DFT results

r²SCAN+rVV10 gives a Sn adatom on Mo(110) a minimum adatom–Mo distance in the ground-state adsorption geometry of 2.73 Å, a height above the topmost atom of the clean surface at the most stable adsorption site of 2.18 Å, a Bader charge q in the most favorable site of -0.14 e and an adatom local spin magnetic moment, magnitude, by Hirshfeld analysis at the energetically most favourable site of 0.00 μB.